DFT results

Calculations on the neutral H_i defect in Mg3Sc4Ru in P4/mmm (32-atom cell, from the pure elements) with BEEF-vdW (remark: doubtful: it includes the strain energy of another functional's geometry) yield a defect formation energy of -0.39 eV.

Calculations on the neutral N_i defect in Ti4SnTe8 in R-3m (26-atom cell, from the pure elements) with r2SCAN yield a defect formation energy of -0.58 eV.